First-principles data

polar orthorhombic (Pca21) ZrO2 with Sr on 6.25% of the cation sites and compensating vacancies on 3.12% of the O sites, (001) film at -2% biaxial strain, one quasi-random Zr30Sr2O62 cell, uniform polarization reversal with oxygen crossing the cation planes, through Pbcm by DFT-PBEsol (remark: not checked against measurements) => energy barrier to polarisation reversal, ΔE_b 106.6 meV per formula unit, energy difference between the reversed and initial states at fixed dopant positions 0.0 meV per formula unit, spontaneous polarization P_s (half the switched charge along c) 61.1 μC/cm²
antiparallel bilayer of WS2 on MoS2 sliding from AbA BaB to AbA CbC stacking, site order bottom to top, uppercase = anion, coherently strained layers by rev-vdW-DF2 (remark: not checked against measurements) => maximum interlayer shear traction on sliding away from AbA BaB stacking 599 MPa
In2O3(111) (bixbyite, hydroxylated, bridging OH: 3.4 nm⁻²), surface O atom (bonded to In, and to Si of the adsorbate; 0.6 Å above the adsorbate-free surface's top heavy atom) beside the adsorbed product of the step O-H* + SiH2(NEt2)2 → O-SiH2(NEt2)* + HNEt2, adsorbed at a surface density of 0.56 × 10¹⁴ per cm² by r2SCAN ΔSCF on r2SCAN+rVV10 geometries (remark: its lab check passed, but had no case like this; the product may have lower forms) => E_B(O 1s) (adsorbate-free surface E_vac = 0, calibrated to one experimental line) 534.59 eV, XPS chemical shift of O 1s from the substrate component 0.72 eV, initial-state component of the O 1s binding energy shift with respect to the substrate line -0.30 eV, final-state (screening) contribution to the O 1s binding energy shift from the substrate line 1.02 eV
fluorosilicate glass (SiOF) with 7% F (modelled as Si36F8O68), reaction Si-O + H2S → Si-SH + H-O of one molecule with one Si-O bond, at one 1.62 Å bond picked as typical, with the attacked Si bonded to 4 O, and the leaving O to 2 Si at an angle of 142° to the bond, at the transition state by r2SCAN+rVV10 (remark: the glass is a bond-switching model) => Bader effective charge of the Si being attacked 3.20 e, net atomic charge of the leaving O from Bader analysis -1.54 e, net Bader charge on the reacting molecule's S -0.49 e, atoms-in-molecules (AIM) net charge of the transferred hydrogen 0.52 e
non-crystalline In-Zn oxide of metal composition In:Zn = 1:1, O atom (neighbours Zn at 1.96 Å (which has 4 O), Zn at 1.98 Å (4 O), In at 2.09 Å (5 O), In at 2.28 Å (6 O)), defect-free quenched configuration #7, spectral broadening 1 eV, measured ZnO peak used as the energy calibration standard by r2SCAN with a full core hole (remark: such values missed their lab check; a learned potential made the glass) => O K-edge onset energy (σ = 0.25 Mb) 531.90 eV, O K-edge XAS centroid (528–548 eV) 538.44 eV, O K-edge XAS peak position (1st of 2 peaks) 533.7 eV, energy position of oxygen K-edge XANES peak 2 of 2 537.2 eV
gaseous Ir(C5Me5)(C2H4), name: (ethylene)(pentamethylcyclopentadienyl)iridium by binary-encounter-Bethe (BEB) theory on G0W0 levels//ωB97X-D3(BJ) (remark: not checked against measurements) => electron collisional ionisation rate coefficient in a Maxwellian plasma with kT_e = 2 eV 3e-15 m³/s, electron collisional ionisation rate coefficient in a Maxwellian plasma with kT_e = 3 eV 1.6e-14 m³/s, electron collisional ionisation rate coefficient in a Maxwellian plasma with kT_e = 5 eV 7.8e-14 m³/s, electron collisional ionisation rate coefficient in a Maxwellian plasma with kT_e = 10 eV 3.4e-13 m³/s
Si3H8 adsorbed on Ni/Si-terminated NiSi(111) precovered with 8.6 CO per nm², 1.16 nm² cell by optB88-vdW//rev-vdW-DF2 (remark: the same calculation in rev-vdW-DF2 missed its lab check on clean surfaces; the surface itself rearranges) => adsorption energy (negative values indicate binding) -0.62 eV
monoclinic ZrO2, Nb-on-Zr substitution, charge 0, spin 1/2, about C1 symmetry, nucleus: Nb with 7 O at 2.00 to 2.27 Å, part of the defect and with the most spin by DFT-HSE06 (remark: transition-metal guests' couplings missed their lab check; the orbital term is left out, and may be large) => anisotropic hyperfine constant b of ⁹³Nb (A∥ = a + 2b) 112 MHz
CaMgSi2O6 with an amorphous structure, reaction Mg-O + HF → Mg-F + H-O of one molecule with one Mg-O bond, at one 1.9 Å bond in a linkage with Mg–O–Si angle 141°, chosen for a low saddle-point energy, nearest neighbours 4 O for the attacked Mg and 1 Si plus 1 Mg for the leaving O by r2SCAN on r2SCAN+rVV10 geometries (remark: the same calculation in r2SCAN+rVV10 missed its lab check on reaction energies; a learned potential made the glass; other bonds change too; the search is unsure in glasses with a metal; the molecule falls apart with no barrier; the attacked bond doesn't fully break) => reaction energy ΔE referenced to the isolated molecule and the bare glass, negative if favorable -1.06 eV
α-cristobalite SiO2(101) with 4.9 single silanols per nm², reaction O-AlEt2* + N2O → O-AlEt(OEt)* + N2 (oxidant's insertion; following O-H* + AlEt3 → O-AlEt2* + C2H6; the grafted Al is bonded to one O and one OH of the surface), 1.63 nm² cell by r2SCAN+rVV10 => newly formed Al–O bond distance in the final state 1.74 Å, newly formed C–O bond distance in the final state 1.42 Å
non-crystalline In-Ga oxide of metal composition In:Ga = 1:2, Ga atom (bonded to 4 O; to 5 O without the defect; 2.53 Å from the defect) at an O vacancy holding two H (charge +2; as one H on metal and a hydroxyl; the missing O was bonded to 1 In and 2 Ga; nearest metals Ga at 1.9 Å, In at 2.2 Å, Ga at 2.5 Å, Ga at 2.8 Å and Ga at 3.6 Å) by DFT-r2SCAN (remark: such values missed their lab check; a learned potential made the glass) => quadrupole interaction constant C_Q of the ⁷¹Ga nucleus 31.2 MHz, quadrupolar asymmetry 0.39
non-crystalline Ga-Zn oxide of metal composition Ga:Zn = 5:1, Ga atom (bonded to 5 O; 3.56 Å from the defect) at interstitial H (charge +1; as a hydroxyl; nearest metals Ga at 2.3 Å, Ga at 2.8 Å, Ga at 2.9 Å, Zn at 2.9 Å and Ga at 3.1 Å) by HSE06 on r2SCAN geometries (remark: such values missed their lab check; a learned potential made the glass) => quadrupole interaction constant C_Q of the ⁷¹Ga nucleus 25.5 MHz
inward hopping of B atoms at the stepped (211) facet of Rh, 1.4 × 10¹⁴ B atoms/cm², migration from the most favorable site no deeper than 2.15 Å to the most favorable one 2.15–4.3 Å deep by BEEF-vdW on rescaled rev-vdW-DF2 geometries (remark: not checked against measurements) => overall energy barrier without zero-point correction 2.11 eV
Ti2AlC [P63/mmc], He migration by the interstitial mechanism by r2SCAN+rVV10 on rescaled r2SCAN geometries (remark: not checked against measurements) => diffusion barrier in the (001) plane without zero-point correction 0.44 eV, energy barrier to diffusion parallel to the (001) plane with zero-point vibrational energy from r2SCAN 0.44 eV
(2×1) Si0.5Ge0.5(100) with one hydrogen atom chemisorbed on each atom of the surface dimers, etch step (*Ge)2(*SiH)Ge• + CHF3(g) → (*Ge)2(*SiH)GeF + CHF2(g) (the dangling bond taking F from CHF3), supercell cross-section 1.22 nm² by HSE06-D3(BJ)//r2SCAN+rVV10 with a ωB97M-V cluster correction (remark: not checked against measurements; one random arrangement of the alloy) => binding energy of the reactant to the surface (negative if bound) -0.17 eV, reaction energy ΔE_r (free reactants → free products) 0.72 eV, ΔE_rxn from isolated reactants to adsorbed products (before desorption) 0.54 eV, desorption energy E_des of the volatile product 0.18 eV
monoclinic HfO2 [P21/c], Zr–N complex (Zr_Hf–N_O), net charge +2, electron spin 1/2, host O site with 3 bonds to Hf averaging 2.08 Å, symmetry close to C1 by PBEsol on HSE06 geometries => integrated spin density summed over all Hf sites 0.02 electrons, integrated spin density summed over all N sites 0.70 electrons, integrated spin density summed over all O sites 0.28 electrons, integrated spin density summed over all Zr sites 0.00 electrons